Task: estimate the PBEsol at r2SCAN's lattice result for B on Si's site next to interstitial K in alpha-quartz SiO2 [P3221] (charge 0, C1 symmetry, local vibrational mode: the highest of 2, in a phonon gap) (remark: its lab check passed, but had no case like this; the structure may be metastable in r2SCAN).
Answer: harmonic vibrational wavenumber 950 cm-1